[HSE06] rhombohedral LaAlO3 [R-3c], (Ca_La–N_O) defect complex (remark: shallow levels aren't counted): lowest charge at which the defect is stable = -2 e
[r²SCAN with spin–orbit coupling] Mn2NiRh9 [P4/mmm]: orbital contribution to the Mn magnetic moment with spins oriented along the c axis = 0.022 μB, orbital moment of Mn for a-axis magnetisation = 0.026 μB
[r²SCAN+U+rVV10 shifted to the HSE06 gap] Fe2InBr8 [Cm]: direct absorption edge (α = 10 μm⁻¹) = 2.78 eV
[r2SCAN] NaC2O3N2H3 [P21/m]: u_rms(H) along a at 298 K = 0.147 Å, H rms displacement from equilibrium along b, ⟨u_b²⟩^(1/2), at 298 K = 0.259 Å, root mean square atomic displacement (H, ∥ c, 298 K) = 0.147 Å
[r²SCAN with HSE06 band edges] Sr2GaGeN [P21/m], point defect Gd_Sr, at (0.2, 0.25, 0.97), Wyckoff 2e, for the growth condition that minimizes the defect's E_f (remark: further charges may be stable): formation energy at the VBM for charge state +1 = 0.40 eV, formation energy at the VBM for charge state 0 = 0.87 eV
[r2SCAN] PdAuF5 [P-1]: energy above the convex hull = 27 meV atom⁻¹
[r2SCAN] Ag2RhV2Se6 [P-1]: valence-band effective DOS at 300 K = 1.4e+19 per cm³, energy separation to the next valence band of the same spin = 0.21 eV, absolute VBM↑–VBM↓ separation = 0.16 eV
[r2SCAN] CsRb2AgF6 [P21/c]: energy above the convex hull = 25 meV atom⁻¹
[r²SCAN+rVV10] Ba6TeS4 [Cmcm]: shortest Ba–S bond length = 3.08 Å, shortest Ba–Te bond length = 3.51 Å